Calculated properties

At the MS0 level, substitutional germanium on the lithium site (Ge_Li) in ilmenite-type LiNbO3 (space group R-3) (1 in 8) shows a total magnetic moment per cell of 1 Bohr magnetons and a maximum spin magnetic moment on a single atom of 0.132 Bohr magnetons. According to r²SCAN, substitutional manganese on the nickel site (Mn_Ni) (next to 8 Al, 5 Ni and 1 Ru) in RuCo2Ni3Al6 (space group Pmm2) (1 in 6) has a D(E) averaged from about 0.4 eV below to about 0.4 eV above E_F of 0.336 states/eV per atom, a near-E_F spin polarization of 7.76 %, a total magnetic moment per cell of 6.424 Bohr magnetons and a maximum spin magnetic moment on a single atom of 3.307 Bohr magnetons. At the LC-ωPBE level, SnBiAs3S7 (space group Cm) (remark: doubtful: it includes the strain energy of another functional's geometry) shows an E_mix (ref. SnBi4S7 and SnAs4S7, both Cm) of -1013 meV/atom. According to HISS+SOC, a thin (101)-oriented layer of Ca5Ag4Zn (about 7 Å thick ({510} on the underlying cubic axes), with Cu for the outermost Ag) has a workfunction of 3.16 eV. At the r²SCAN level, substitutional phosphorus on the arsenic site (P_As) in Sc2CoAs (space group Amm2) (1 in 6) shows a substitution energy E_sub of -0.43 eV. At the r²SCAN level, the (100) facet of Co3Ga2Ge2 (space group Immm) (3.9 Å film) shows a γ_surf of 1.33 J/m². According to SCAN+rVV10, La3Pd4Ge4 (space group C2/m) has a D(E) averaged from about 0.4 eV below to about 0.4 eV above E_F of 0.619 states/eV per atom. According to rSCAN, ordered Al0.75In0.25N (space group Pm-3m) has a V/N of 9.5 Å3/atom. At the LDA level, ScZrNi4Al2 (space group P-6m2) shows a D(E) averaged from about 0.4 eV below to about 0.4 eV above E_F of 0.660 states/eV per atom. At the r²SCAN level, the (10-10) surface of Ti3Cu4Si2 (space group P-62m) (5.2 Å film) shows a γ_surf of 2.41 J/m². According to HSE12s, the (001) surface of V4W5 (space group C2/m) (13.0 Å film) (remark: doubtful: it includes the strain energy of another functional's geometry) has a γ_surf of 3.92 J/m². According to r²SCAN+rVV10, substitutional iodine on the sulfur site (I_S) (next to 1 Mn and 2 Ti) in TiMnS4 (space group P2/m) (1 in 24) has a unit-cell edge length a of 5.859 angstrom, a unit-cell edge length b of 3.421 angstrom, a c of 6.243 angstrom, a mean distance between the dopant and its 3 nearest neighbours of 2.844 angstrom and a change in cell volume per atom of 3.519 %.